Calculated properties

Gd3Y5O12 (P1) by r2SCAN => ρ<sub>calc</sub> 6.04 g/cm3, formation energy with respect to competing phases 1 meV per atom, cohesion energy 7.15 eV atom⁻¹
CsGaTe2 (C2/c) by r²SCAN+rVV10 => ρ<sub>calc</sub> 4.86 g/cm3, formation energy with respect to competing phases -63 meV per atom, cohesion energy 3.08 eV atom⁻¹
Y<sub>2</sub>Cu<sub>3</sub>Zn<sub>8</sub>Al<sub>6</sub> (#166) by PBEsol => ρ<sub>calc</sub> 6.05 g/cm3, DOS at the Fermi level 0.23 per eV per atom
LaScTe<sub>3</sub> (#62) by r2SCAN => ρ<sub>calc</sub> 5.86 g/cm3, formation energy with respect to competing phases 2 meV per atom, cohesion energy 4.62 eV atom⁻¹
MgNiO2 (P42/mmc) by r²SCAN+U => ρ<sub>calc</sub> 5.20 g/cm3, formation energy with respect to competing phases -3 meV per atom
orthorhombic lanthanum scandium oxide (#62) by r2SCAN => ρ<sub>calc</sub> 5.78 g/cm3, formation energy with respect to competing phases -63 meV per atom, cohesion energy 7.13 eV atom⁻¹; vs measured: density 5.786 g/cm³ (perovskite, from unit-cell volume)
LiTi<sub>3</sub>N<sub>4</sub> (#65) by r2SCAN => ρ<sub>calc</sub> 4.63 g/cm3, formation energy with respect to competing phases 17 meV per atom, cohesion energy 6.07 eV atom⁻¹, DOS at the Fermi level 0.18 per eV per atom
chalcopyrite magnesium silicon arsenide by r2SCAN => ρ<sub>calc</sub> 3.59 g/cm3, formation energy with respect to competing phases -21 meV per atom, cohesion energy 3.45 eV atom⁻¹
LiRu<sub>2</sub>Ir<sub>2</sub>Pd (#123) by r2SCAN => ρ<sub>calc</sub> 14.23 g/cm3, formation energy with respect to competing phases 238 meV per atom, cohesion energy 5.36 eV atom⁻¹, DOS at the Fermi level 0.83 per eV per atom
WBO4 (I41/amd) by r²SCAN+U => ρ<sub>calc</sub> 8.05 g/cm3, formation energy with respect to competing phases 27 meV per atom
Pd5CdAs (P4/mmm) by r2SCAN => ρ<sub>calc</sub> 10.57 g/cm3, cohesion energy 3.90 eV atom⁻¹, DOS at the Fermi level 0.28 per eV per atom
zirconium(IV) silicate (ZrSiO<sub>4</sub>) (#63) by r2SCAN => ρ<sub>calc</sub> 4.09 g/cm3, formation energy with respect to competing phases 166 meV per atom, cohesion energy 6.88 eV atom⁻¹; vs measured: ZrSiO4 (zircon, I41/amd): density 4.669 g/cm³ (298 K, X-ray diffraction)